Formula  Symmetry  Case  Method  Remark  Result  measured
InAl2NAsP  Pm  1 + 1 superlattice  r²SCAN  -  reflectance R at λ = 589 nm 25.80 %; optical constant n at 589 nm 3.042; imaginary refractive index (589 nm) 0.250; optical constant n at 193 nm 1.820; imaginary refractive index (193 nm) 2.355  -
Ti3Nb3Si2  P21/m  2/2 superlattice  r²SCAN  -  reflectance R at λ = 589 nm 56.84 %; optical constant n at 589 nm 3.590; imaginary refractive index (589 nm) 3.494; optical constant n at 193 nm 1.592; imaginary refractive index (193 nm) 2.334  -
Rb2CuAuC4  P4/mmm  1 + 1 superlattice  GGA-PBEsol  doubtful: differences from other cells or methods may come from unequal k-meshes, smearings or other settings  reflectance R at λ = 589 nm 24.20 %  -
Sn2MoWO8  Pmm2  2/2 superlattice  r²SCAN  doubtful: the cells may be in different spin or electronic states, so their differences needn't come from the stated change  reflectance R at λ = 589 nm 7.213 %; optical constant n at 589 nm 1.331; imaginary refractive index (589 nm) 0.552  -
V2Pd  P4/nmm  -  TASK  -  reflectance R at λ = 589 nm 62.74 %; optical constant n at 589 nm 3.676; imaginary refractive index (589 nm) 4.194; optical constant n at 193 nm 0.973; imaginary refractive index (193 nm) 2.389  -
monteponite (cadmium oxide)  -  -  rev-vdW-DF2  -  reflectance R at λ = 589 nm 22.35 %; optical constant n at 589 nm 2.651; imaginary refractive index (589 nm) 0.573; optical constant n at 193 nm 1.720; imaginary refractive index (193 nm) 1.484  refractive index 2.49 (monteponite (halite type), at 589 nm)
Cu3Ni3Sn2  P-6m2  1/1 superlattice  LDA  -  reflectance R at λ = 589 nm 53.36 %; optical constant n at 589 nm 2.569; imaginary refractive index (589 nm) 3.049; optical constant n at 193 nm 1.493; imaginary refractive index (193 nm) 2.153  -
Sr4CdInSi2  Pmm2  2/2 superlattice  r²SCAN  -  reflectance R at λ = 589 nm 41.69 %; optical constant n at 589 nm 2.744; imaginary refractive index (589 nm) 2.192; optical constant n at 193 nm 1.016; imaginary refractive index (193 nm) 1.569  -
Mn2CoAl  F-43m  -  r²SCAN  -  reflectance R at λ = 589 nm 46.10 %; optical constant n at 193 nm 1.594; imaginary refractive index (193 nm) 1.797  -
Ag2BiSb  Pmma  1/1 superlattice  r²SCAN  doubtful  reflectance R at λ = 589 nm 76.65 %; optical constant n at 589 nm 1.736; imaginary refractive index (589 nm) 4.718  -
PtMn2Ni2  P4/m  1 + 1 superlattice  GGA-PBEsol  -  reflectance R at λ = 589 nm 59.43 %; imaginary refractive index (589 nm) 3.739; optical constant n at 193 nm 1.124; imaginary refractive index (193 nm) 1.882  -
CuHg2BSe2S2  C2  1/1 superlattice  SOGGA11-X  -  reflectance R at λ = 589 nm 23.09 %; optical constant n at 589 nm 2.850; imaginary refractive index (589 nm) 0.000; optical constant n at 193 nm 2.612; imaginary refractive index (193 nm) 1.181  -
c-titanium disulfide  -  -  GGA-PBEsol  -  reflectance R at λ = 589 nm 40.22 %; optical constant n at 589 nm 2.253; imaginary refractive index (589 nm) 2.120; optical constant n at 193 nm 1.089; imaginary refractive index (193 nm) 1.903  TiS2 (P-3m1): refractive index 3.79 (at 589 nm, only one index listed)
Al2Ga2N2PAs  Cm  2/2 superlattice  GGA-PBEsol  -  reflectance R at λ = 589 nm 25.61 %; optical constant n at 589 nm 3.007; imaginary refractive index (589 nm) 0.338; optical constant n at 193 nm 2.041; imaginary refractive index (193 nm) 2.398  -
MgVIrZn  F-43m  -  GGA-PBEsol  -  reflectance R at λ = 589 nm 58.85 %; optical constant n at 589 nm 2.729; imaginary refractive index (589 nm) 3.552; optical constant n at 193 nm 1.294; imaginary refractive index (193 nm) 1.911  -
NiHgGa  P42/mmc  -  GGA-PBEsol  -  reflectance R at λ = 589 nm 47.07 %; optical constant n at 589 nm 3.249; imaginary refractive index (589 nm) 2.549; optical constant n at 193 nm 0.971; imaginary refractive index (193 nm) 1.866  -
ZrTaNbN  P4mm  1 + 1 superlattice  GGA-PBEsol  -  reflectance R at λ = 589 nm 59.05 %; optical constant n at 589 nm 2.713; imaginary refractive index (589 nm) 3.565; optical constant n at 193 nm 1.609; imaginary refractive index (193 nm) 2.455  -
Cd2Ti4SiC  P2/m  1 + 1 superlattice  LAK  -  reflectance R at λ = 589 nm 52.67 %; optical constant n at 589 nm 2.912; imaginary refractive index (589 nm) 3.051; optical constant n at 193 nm 1.246; imaginary refractive index (193 nm) 2.236  -
ScGaInAlN4  Pm  1/1 superlattice  GGA-PBEsol  -  reflectance R at λ = 589 nm 21.78 %; optical constant n at 589 nm 2.744; imaginary refractive index (589 nm) 0.122; optical constant n at 193 nm 2.050; imaginary refractive index (193 nm) 1.776  -
YSe2 (yttrium diselenide)  Immm  -  r2SCAN-L  doubtful: the cell's symmetry or starting geometry may have kept it from a lower structure  reflectance R at λ = 589 nm 16.92 %; optical constant n at 589 nm 2.288; imaginary refractive index (589 nm) 0.452  -
Hg3ZnSeSTe2  P3m1  1/1 superlattice  AM05  -  reflectance R at λ = 589 nm 32.63 %; optical constant n at 589 nm 3.447; imaginary refractive index (589 nm) 0.832; optical constant n at 193 nm 1.670; imaginary refractive index (193 nm) 1.954  -
SnMoO4  I41md  -  BEEF-vdW  -  reflectance R at λ = 589 nm 15.20 %; optical constant n at 589 nm 2.271; imaginary refractive index (589 nm) 0.114; optical constant n at 193 nm 2.259; imaginary refractive index (193 nm) 1.103  -
TaMnO2F4  P4/mmm  2 + 2 superlattice  GGA-PBEsol  not the ground state  reflectance R at λ = 589 nm 11.68 %; optical constant n at 589 nm 1.858; imaginary refractive index (589 nm) 0.497; optical constant n at 193 nm 1.266; imaginary refractive index (193 nm) 0.670  -
Mg2SnGeO6  Amm2  2/2 superlattice  GW (G0W0@r2SCAN)  -  reflectance R at λ = 589 nm 8.723 %; optical constant n at 589 nm 1.838; imaginary refractive index (589 nm) 0.000; optical constant n at 193 nm 2.089; imaginary refractive index (193 nm) 0.226  -